Computed values

DFT-HSE06 gives the H interstitial in zincblende zinc monoselenide (space group F-43m) (overall spin moment 0 μB when the defect charge is +1, 1 μB when it is 0) (remark: a lower electronic state was found; one charge is never the lowest (negative U); one vibration describes it poorly; from an extrapolated curve; such values missed their lab check) a Huang–Rhys factor S for relaxation in charge state 0 from the geometry of charge state +1 of 58.
RPBE//r2SCAN+rVV10 predicts that the removal of one surface atom as TaF5(g) on clean (100) surface of cubic TaN after uptake of 10.4 F atoms/nm² (0.77 nm^2 surface supercell) (remark: not checked against measurements; an upper bound; r2SCAN+rVV10's magnetism here may be an artefact; the starting surface has a lower form) has an energy cost of removal at the easiest site found, with any ligands abstracted from the surface of 1.36 eV.
DFT-r2SCAN predicts that Hf on Y's site next to Hf on Y's site in cubic Y2O3 (space group Ia-3) (charge 0, on the Y site with 6 O at 2.25 to 2.33 Å) has a Bader charge of one O atom 1.3 Å from the defect center of -1.40 e, an O Bader charge (mean of 2 atoms, 2.6 Å from defect centre) of -1.44 e, a Bader charge of one O atom 2.7 Å from the defect center of -1.44 e, an O Bader charge (mean of 2 atoms, 2.8 Å from defect centre) of -1.45 e, a Bader charge of one Y atom 2.9 Å from the defect center of 2.21 e and an O Bader charge (mean of 2 atoms, 3.1 Å from defect centre) of -1.46 e.
DD-PBE0 on HSE06 geometries gives Zr replacing Si next to C replacing O in quartz (silicon(IV) oxide) (space group P3221) (charge +1, spin 1/2, about C1 symmetry, nucleus: Zr with 5 O at 1.89 to 2.58 Å and 1 C at 2.13 Å, part of the defect, 2.13 Å from the atom with the most spin) (remark: a lower, rearranged state exists; the isotropic part lacks core polarization) a Zr-91 spin-dipolar hyperfine constant A_dip (A∥ = A_iso + 2A_dip) of -4.91 MHz.
DFT-r2SCAN predicts that an N vacancy near the interface of Si3N4 on Si(111) (5.4 Å into the amorphous Si3N4 from interface 1, at a site bonded to 3 Si, Fermi level at the VBM of Si, against N2 molecules) (remark: one site in one model; not checked against measurements) has a defect formation energy in charge state +1 of 3.12 eV and a defect formation energy in charge state 0 of 4.13 eV.
r2SCAN+rVV10 predicts that the band of the symmetric C-H stretch of CH2 bonded to C and Ir (one mode per cell) at the reacting site after the step ZnEt* → Zn* + Et* (earlier: ZnEt2 dissociates at its bond to Et) on bare Ir(111) surface (supercell cross-section 1.0 nm²) (remark: noisy force constants; the product may have lower forms) has a Cartesian IFC between the bonded atoms in the bond direction of 29.3 eV/Å².
r2SCAN with a full core hole gives an O atom (neighbours Zn at 1.89 Å (which has 3 O), Zn at 1.98 Å (4 O), Zn at 2.08 Å (4 O), Zn at 2.12 Å (4 O)) in amorphous Ga-Zn oxide (Ga:Zn = 1:2) (defect-free, quenched sample 4, 1 eV broadening, energy scale calibrated to ZnO's measured peak) (remark: not checked against measurements; a learned potential made the glass) an absolute height of the 1st of 4 peaks in the oxygen K-edge absorption spectrum of 1.01 Mb, a maximum cross-section σ_max of O K-edge absorption peak 2 of 4 of 0.77 Mb, an oxygen K-edge X-ray absorption cross section at peak 3 of 4 of 0.55 Mb and an O K-edge NEXAFS peak height (absolute cross section, 4th of 4 peaks) of 0.48 Mb.
r2SCAN+rVV10 predicts that the reaction Zr(tfac)2* + 2 F* → ZrF2(tfac)2(g) (tfac = trifluoroacetylacetonate) at the added Zr atom (originally bonded to 6 F) on β-ZrF4(100) with one added ZrF4 unit (1.54 nm^2 surface supercell) (remark: not checked against measurements) has an E_des of the etch product of 2.78 eV.
r2SCAN on r2SCAN+rVV10 geometries predicts that a C atom (bonded to 2 H and 2 C) of intact adsorbed CpH on Ru(0001) surface with a 1/4 ML p(2×2) oxygen adlayer in hcp hollow sites (surface concentration Γ = 0.99 nm⁻²) (remark: a bond of the surface opens) has an initial-state Bader charge of C (no core hole) of -0.01 e, a QTAIM charge of C in the presence of the core hole, including the hole's charge of -1.06 e and a core-hole-induced increase in the adsorbate's Bader electron count (overestimates CT) of 0.62.
r2SCAN+rVV10 on rev-vdW-DF2 geometries predicts that an ordered monolayer of the aminosilane C10H12F5NSi (O-H* + R-SiMe2(NMe2) → O-SiMe2R* + HNMe2, R = pentafluorophenyl) on β-Si3N4(0001) with OH at 6.0 × 10¹⁴ cm⁻² and NH at 6.0 × 10¹⁴ cm⁻² (areal density 2 nm⁻², 1-molecule supercell) (remark: this kind of calculation missed its lab check; such changes were mostly too negative) has a coating-induced work function change Δφ from the vacuum level shift under flat-band conditions of -0.53 eV.
LAK on r2SCAN geometries gives the nearest metal to an H on metal at an O vacancy holding one H (charge -1; with two electrons trapped on metals) in amorphous In-Ga-O with In:Ga = 1:1 (remark: such values missed their lab check; a learned potential made the glass; some sites may ionize in a larger cell; some sites aren't minima in HSE06; some sites include a lasting rearrangement of the glass; most sites are probably less stable than at charge +1) an average magnitude of C_Q(⁷¹Ga) over 18 such Ga sites of 20.0 MHz, a minimum absolute ⁷¹Ga quadrupolar coupling constant C_Q among 18 sites where that atom is Ga of 8.8 MHz, a ⁷¹Ga nuclear quadrupole coupling constant C_Q (largest absolute value, 18 sites with Ga in that position) of 33.8 MHz, a 1σ site-to-site scatter of the unsigned ⁷¹Ga quadrupole coupling C_Q (e²qQ/h) for 18 sites where the atom in question is Ga of 7.9 MHz, a mean magnitude of the ⁷¹Ga quadrupole coupling constant C_Q over the 14 sites bonded to 3 O and 1 H of 20.8 MHz and a mean magnitude of the ⁷¹Ga quadrupole coupling constant C_Q over the 4 sites bonded to 4 O and 1 H of 17.1 MHz.
B3LYP-D4/C-PCM gives the third intermediate in the aqueous cleavage of the Si-N bond of Si(NH2)2(OH)-NH2 (a cluster model of silicon nitride) by acid hydrolysis with H3O⁺ (3 further explicit waters, etchant at 1 mol/L, associative path; at this point: adduct) a Si–N distance to the leaving group of 1.950 angstrom.
r2SCAN + one-dimensional multiphonon theory with HSE06 coupling gives a Zn vacancy next to Ag replacing Zn in B4 zinc monoxide (overall spin moment 1 μB when the defect charge is -2, 0 μB when it is -3) (remark: the pair isn't bound at some charges; one charge would lose its carrier to a band; from an extrapolated curve; other routes probably dominate; depends on where the coupling is taken; such values missed their lab check badly, and real capture can be far faster) a direct non-radiative multiphonon capture cross-section for holes at 300 K, defect initially in charge state -3 of 1.9e-17 cm².
DFT-r2SCAN predicts that an O atom (bonded to 3 In and 1 Ga; to 2 In and 1 Ga without the defect; 3.34 Å from the defect) at interstitial H (charge -1; as a hydroxyl; nearest metals Ga at 2.3 Å, In at 2.8 Å, In at 2.8 Å, In at 2.9 Å and Ga at 2.9 Å) in a-In–Ga–Zn–O with cation ratio In:Ga:Zn = 2:3:1 (remark: such values missed their lab check; a learned potential made the glass; metals trap two of the electrons, and in HSE06 such forms are almost never as stable as charge +1; includes a lasting rearrangement of the glass) has a C_Q(¹⁷O) of 2.14 MHz and a quadrupolar asymmetry of 0.66.
rev-vdW-DF2 predicts that Si2H6 adsorbate on the clean (100) surface of copper (not dissociated, surface concentration 0.99E14 cm-2) (remark: the same calculation in r2SCAN+rVV10 missed its lab check; at best metastable, as a reacted form is lower in r2SCAN+rVV10) has an adsorption energy E_ads (negative = exothermic) of -0.73 eV.
rev-vdW-DF2 gives SiH3Cl on δ-Ni2Si(100) in the b < a < c setting, Ni-terminated, precovered with Si (13.4 nm⁻²) (cell cross-section 1.05 nm^2) a Si–H bond length in the adsorbate of 1.49 angstrom and a Si–Cl bond length in the adsorbate of 2.08 angstrom.
TASK on r2SCAN+rVV10 geometries gives a polar Pca2_1 ZrO2(001) slab between the Ti faces of two TiN(111) electrodes shorted together (8 cation planes thick, rock-salt TiN strained to fit the film, abrupt single-domain model, polarization counted from cubic fluorite, with 1 O added for each outermost cation at its top interface, polarized away from the top interface) (remark: not checked against measurements; a band edge is near the Fermi level in r2SCAN+rVV10, so carriers may spill into the film in the reference capacitor; electrons in the film probably pin an interface's barrier in the reference capacitor) a change in the top electron barrier on going from the stoichiometric to the off-stoichiometric interface of 0.59 eV.
r2SCAN+rVV10 gives a single Ge adatom on Si(111), with one Cl on each top Si atom (remark: this method missed its lab check on barriers; the adatom is metastable, as it's lower once it enters or rearranges the surface; it may sink or react before it hops; may depend on the cell and k-mesh) an adatom migration barrier for hopping in the most favourable direction of 0.517 eV.
DFT-HSE06 gives a-Al2O3/a-SiO2 interface with a nearby oxygen vacancy (z = 2.6 Å into amorphous Al2O3, with z = 0 at interface 1) (remark: one site in one model; a metastable level; the glass itself may hold the carrier; this method missed its lab check) a (-1/-2) charge transition level above the VBM of amorphous Al2O3 of 4.93 eV.
optB86b-vdW on r2SCAN geometries gives Hf replacing Mo in Mo3Si (trimolybdenum silicide) (space group Pm-3n) (remark: not checked against measurements) a solution energy of Hf relative to bulk Hf and bulk Mo of -0.13 eV.
RPBE//rev-vdW-DF2 gives SiH3 adsorbed on Ru/Si-terminated CsCl-type RuSi(110) precovered with 3.1 PF3 per nm² (cell cross-section 0.97 nm^2) (remark: the same calculation in rev-vdW-DF2 missed its lab check on clean surfaces) a ΔEf [SiH4(g)/H2(g) reference] of -0.51 eV and a weakening of adsorption relative to the clean surface (positive if weaker) of 0.31 eV.
PBEsol ΔSCF on HSE06 geometries gives a Hf atom (bonded to 7 O at 1.97 to 2.82 Å and 1 Cl at 3.03 Å; bonded to the added Cl; 2.0 Å into the amorphous HfO2 from the interface) at a Ge dangling bond (backed by three Ge) with added Cl (charge 0; 0.2 Å into the amorphous HfO2 from the interface) in a stack of HfO2-on-germanium system with (001) substrate orientation (remark: atoms' shifts narrowly missed their lab check; one small model of the interface; includes a wider rearrangement of the stack; the frozen core made Hf's shifts 21% too large in test molecules) a Hf 4f binding energy shift relative to the average inside the defect-free amorphous HfO2 of 0.52 eV, a Hf 4f binding energy shift due to initial-state effects, relative to the line averaged over the interior of the amorphous HfO2 before the defect is introduced of 0.69 eV and a Hf 4f binding energy shift arising from final-state effects, relative to the average line inside the amorphous HfO2 in the absence of the defect of -0.17 eV.
binary-encounter-Bethe (BEB) theory on G0W0 levels//ωB97X-D3(BJ) gives gaseous NiO (name: nickel monoxide) (remark: not checked against measurements) a σ_ion (total, electron impact, 10 eV) of 0.0561 Å², a σ_ion (total, electron impact, 12 eV) of 0.425 Å², a σ_ion (total, electron impact, 15 eV) of 1.15 Å², a σ_ion (total, electron impact, 20 eV) of 2.22 Å², a σ_ion (total, electron impact, 30 eV) of 3.66 Å² and a σ_ion (total, electron impact, 50 eV) of 5.10 Å².
r2SCAN+rVV10 predicts that a neutral S atom on N's site in bare AlN (11-20) surface (slab area 1.07 nm² per cell) (remark: this method missed its lab check; the reference has a trapped carrier, so it depends on that one's depth) has an energy change on moving the atom from the fifth atomic layer to the outermost layer, negative if favourable of -3.11 eV, a segregation energy from the fifth atomic layer to the second atomic layer (negative if favourable) of -1.38 eV, a segregation energy from the fifth atomic layer to the third atomic layer, negative if favourable of -0.74 eV and a segregation energy from the fifth atomic layer to the fourth atomic layer (negative if favourable) of -0.31 eV.
r2SCAN+rVV10 gives a Fe monomer on Au(100) a nearest-neighbor Au distance at the lowest-energy site of 2.52 angstrom, a height above the topmost atom of the clean surface at the most stable adsorption site of 1.04 angstrom, a net Bader charge at the lowest-energy adsorption site of 0.74 e and an adatom local spin magnetic moment, magnitude, by Hirshfeld analysis at the energetically most favourable site of 3.37 μB.
BEEF-vdW on rev-vdW-DF2 geometries gives an ordered monolayer of the alkyne C14H26 (R-C≡CH → RCC* + ½ H2, R = dodecyl) on pristine Pt(111) (areal density 4.28 nm⁻², 2-molecule supercell) (remark: not checked against measurements) an energy change per molecule on reaction of the gas with the uncoated surface (negative if energy is released) of -1.40 eV and a work function of the bare surface of 5.92 eV.
DFT-r2SCAN predicts that Cu at the coincidence interface of Ir(111) with TiN(001) (one solute atom per 1.02 nm², matched at 16:11 surface cells, rotated by 4.3°, TiN strained by 3.6% and 0.3%) (remark: this method missed its lab check; an idealized interface, with no sites tried inside the TiN; may not be fully relaxed) has a Δ(2γ_int) per solute atom in the Rice-Wang model, solute on the Ir fracture surface (negative = embrittling) of -0.04 eV and a solute-induced change in work of separation, with the solute on the Ir side after fracture of -0.01 J m⁻².
rev-vdW-DF2 gives CH3CH(CH2)CH3* → CH3C(CH2)CH3* + H* on η2-CuAl(001) (Al/Cu-terminated, axis convention b < c < a) (remark: the barrier may be too low, as DFT didn't follow the whole path) a breaking C-H bond distance at the TS of 2.10 angstrom, a magnitude of the imaginary vibrational wavenumber at the saddle point, slab kept rigid of 127 1/cm, a total net Bader charge of the adsorbed species in the TS geometry of -0.83 e and a ZPE correction to the forward barrier of -0.14 eV.
LDA on r2SCAN+rVV10 geometries gives an unsupported ultrathin film of rutile-phase TiO2 (P42/mnm) consisting of 6 cation planes parallel to (110) (Ca-doped on Ti sites in a 2×1 cell, 1 Ca and 1 O vacancy per 38 Å² cell, bare, dopants in the outermost cation layer) (remark: the same calculation in r2SCAN+rVV10 missed its lab check) an energy change on moving Ca from the film's middle to the site, negative if favorable of -1.323 eV per Ca.
B2GP-PLYP-D3(BJ)//ωB97X-D3(BJ) gives the gas-phase dissociative ionization e⁻ + Co(CO)(NO)(py) → Co(NO)(py) + CO⁺ + 2 e⁻ (py: pyridine) (remark: not checked against measurements; the double hybrid and the other functionals disagree) a thermochemical threshold at 0 K of 10.52 eV.
r2SCAN+rVV10 gives antipolar orthorhombic (Pbca) HfO2 with Tb on 18.8% of the cation sites and compensating vacancies on 4.69% of the O sites (stress-free, one quasi-random Hf26Tb6O61 cell) (remark: not checked against measurements; a more distorted form of the stress-free antipolar phase is lower) a smallest pseudocubic lattice constant of 5.080 angstrom, a length of the middle pseudocubic axis of 5.127 angstrom and a max(apc, bpc, cpc) of 5.253 angstrom.
RPBE//r2SCAN+rVV10 predicts that the etch step XeF2(g) → 2 F (each on 1 Ti) + Xe (near the surface, with no covalent bond to it) (XeF2 breaking its Xe-F bond) on bare TiN(100) (1.16 nm² cell) (remark: not checked against measurements) has a reaction energy referenced to the separated reactants of -6.78 eV.